First-principles data

We ran PBEsol on the (110) surface of LuAuSn [F-43m] (7.0 Å film) and found that its electron work function is 4.22 eV. We ran r2SCAN on the HfMoN2(11-20) surface [P-6m2, hexagonal] (4.4 Å slab) and found that its electron work function is 3.90 eV. We ran PBEsol on a freestanding sheet of NbWS2Se2 (remark: doubtful) and found that its electron work function is 5.78 eV. When the (100) surface of NbS2 [P42/mnm] (9.0 Å film) is calculated with PBE, the electron work function is 5.46 eV. We ran r2SCAN+rVV10 on the TaPbS2(11-20) surface [P6_3/mmc, hexagonal] (6.6 Å slab) and found that its electron work function is 4.16 eV. We ran WC on the ScAuGe(11-20) surface [P6_3mc, hexagonal] (6.5 Å slab) and found that its electron work function is 4.26 eV. When the ZnSiN2(11-20) surface [R-3m, rhombohedral] (4.3 Å slab) is calculated with PBE (remark: doubtful: the cell's symmetry or starting geometry may have kept it from a lower structure), the electron work function is 4.49 eV. We ran PBE on a (001) film of GeO2 (about 9 Å thick, with Se for the outermost O) and found that its electron work function is 4.98 eV. When the (001) surface of Co2AlBi [P21] (10.0 Å film) is calculated with PBE, the electron work function is 4.04 eV. We ran rev-vdW-DF2 on a freestanding sheet of FeCoSeTe [Pmm2, orthorhombic] (3-layer stack) (remark: doubtful) and found that its electron work function is 4.03 eV. We ran TPSS on a substitutional Ta impurity at the W site (TaW) in a sheet of ordered W0.5Mo0.5S1.5Te0.5 (doped with 16.7% tantalum) (remark: doubtful) and found that its electron work function is 5.81 eV. When the δ-TiH2(111) surface (17.9 Å slab) is calculated with optB88-vdW, the electron work function is 4.38 eV.